Calculated properties

Within r2SCAN ΔSCF on r2SCAN+rVV10 geometries, a surface Ti atom (bonded to 5 N, and to O of the adsorbate; level with the adsorbate-free surface's top heavy atom; one of 2 alike) beside reacted tBuCOOH (split into C5H9O2 (on Ti) and H (on Ti)) on pristine TiN (100) facet (adsorption density 0.86 nm⁻²) (remark: its lab check passed, but had no case like this; other products may be lower) is found to have a Ti 2p3/2 BE shift from the substrate signal of 0.41 eV, a Ti 2p3/2 initial-state shift vs. the substrate line of 0.49 eV and a core-hole screening contribution to the Ti 2p3/2 BE shift relative to the substrate signal of -0.08 eV. Within PBEsol ΔSCF on r2SCAN+rVV10 geometries, a surface Ti atom (bonded to 5 O, and to Cl of the adsorbate; 0.7 Å below the adsorbate-free surface's top heavy atom) beside intact adsorbed MoO2Cl2 on TiO₂(101) (anatase, clean surface) (adsorption density 0.86 nm⁻²) (remark: its lab check passed, but had no case like this; partly dissociated, with a bond stretched by over 18%; less sure for a transition metal in a compound) is found to have a Ti 2p3/2 BE shift from the substrate signal of 0.12 eV. Within PBEsol ΔSCF on r2SCAN+rVV10 geometries, a Ti atom (in Cl2Ti; bonded to 2 Cl, and to 4 Mo of the surface) of the adsorbed product of the step TiCl3* → TiCl2* + Cl* (earlier: TiCl4 dissociates at its bond to Cl) on bare Mo(110) slab (adsorption density 0.89 nm⁻²) (remark: not checked against measurements; the product may have lower forms; less sure for a transition metal in a compound) is found to have an E_B(Ti 2p3/2) + Φ(adsorbate-free surface) − E_B(Ti 2p3/2 of Ti bonded to 4 Cl in gas-phase TiCl₄) of -5.94 eV. Within r2SCAN ΔSCF on r2SCAN+rVV10 geometries, a surface Ti atom (bonded to H and 8 Si, and to Si of the adsorbate; 0.1 Å above the adsorbate-free surface's top heavy atom) beside intact adsorbed SiH2Cl2 on bare (001) surface of C54-TiSi₂ (adsorption density 0.64 nm⁻²) (remark: its lab check passed, but had no case like this; the thin slab distorts; the surface is metastable, as it has a lower form; at best metastable, as a reacted form is lower) is found to have a Ti 2p3/2 BE shift from the substrate signal of 0.56 eV, a Ti 2p3/2 initial-state shift vs. the substrate line of 0.82 eV and a core-hole screening contribution to the Ti 2p3/2 BE shift relative to the substrate signal of -0.26 eV. Within PBEsol ΔSCF on r2SCAN+rVV10 geometries, a Ti atom (bonded to 4 F, and to Ru of the surface) of intact adsorbed TiF4 on pristine RuAl (110) facet (adsorption density 1.00 nm⁻²) (remark: not checked against measurements; less sure for a transition metal in a compound) is found to have an E_B(Ti 2p3/2) + Φ(adsorbate-free surface) − E_B(Ti 2p3/2 of Ti bonded to 4 F in gas-phase TiF₄) of -6.64 eV. Within PBEsol ΔSCF on r2SCAN+rVV10 geometries, a Ti atom (in Cl3Ti; bonded to 3 Cl, and to 2 O of the surface) of reacted TiCl4 (split into Cl3Ti (on Al and O) and Cl (on Al)) on Al₂O₃ (amorphous, bare surface) (adsorption density 0.90 nm⁻²) (remark: not checked against measurements; one small patch, and a learned potential made the glass; other products may be lower; less sure, as electrons probably drifted into a level that the hole pulls down; less sure for a transition metal in a compound) is found to have a XPS chemical shift of Ti 2p3/2 vs. Ti bonded to 4 Cl in TiCl₄(g) of -0.83 eV. Within PBEsol ΔSCF on r2SCAN+rVV10 geometries, a Ti atom (in C6H18N3Ti; bonded to 3 N, and to 3 Ru of the surface) of the adsorbed product of the step Ti(NMe2)4 → Ti(NMe2)3* + NMe2* on bare Ru(0001) (coverage 0.99 per nm²) (remark: not checked against measurements; the product may have lower forms; less sure for a transition metal in a compound) is found to have a core-level Ti 2p3/2 binding-energy shift (relative to Ti bonded to 4 N in gaseous Ti(NMe2)4, after adding the adsorbate-free surface's work function) of -0.64 eV. A Ti atom (in Br3Ti; bonded to 3 Br, and to 4 Si of the surface) of reacted TiBr4 (split into Br3Ti (on Si) and Br (on Si)) on p(2×2) asymmetric-dimer reconstruction of clean Si(100) (adsorption density 0.85 nm⁻²) was studied in HSE06 ΔSCF on r2SCAN+rVV10 geometries (remark: not checked against measurements; other products may be lower; less sure, as electrons probably drifted into a level that the hole pulls down; less sure for a transition metal in a compound), where its XPS chemical shift of Ti 2p3/2 vs. Ti bonded to 4 Br in TiBr₄(g) equals -3.54 eV.